PtPd2Al (Fmmm), -2% uniaxial strain along [100] by DFT (PBEsol) => electronic density of states near the Fermi level (within about 0.2 eV) 0.603 states/eV per atom, strain energy per atom 0.684 meV/atom, uniaxial stress σ (positive in tension) -0.751 GPa
rhombohedral calcium copper fluoride (CaCuF6) (R-3) by vdW-DF-C09 (remark: doubtful: the average over energy may be far from the value at the Fermi level itself, and can even change the other way) => electronic density of states near the Fermi level (within about 0.2 eV) 0.652 states/eV per atom
Mg2Sc6O (Fm-3m), -1.2% biaxial strain in the (001) plane by r²SCAN+D3(BJ)-ATM => electronic density of states near the Fermi level (within about 0.2 eV) 0.932 states/eV per atom, strain energy per atom 2.032 meV/atom, mean in-plane stress σ∥ (positive = tensile) -1.372 GPa
monoclinic Mn-Au-Cu compound MnAu3Cu (C2/c) by DFT (r2SCAN) => electronic density of states near the Fermi level (within about 0.2 eV) 0.319 states/eV per atom, spin polarization ratio near the Fermi energy -16.73 %, largest atomic spin magnetic moment 4.285 μ_B